Simulation summary

We ran PET-OMat-S (machine-learned potential) on hexagonal ZrO (space group P-62m) (+1.8% shear strain between [0001] and [1-100]) (remark: without LO-TO splitting) and found that its highest zone-center phonon frequency is 536 cm⁻¹.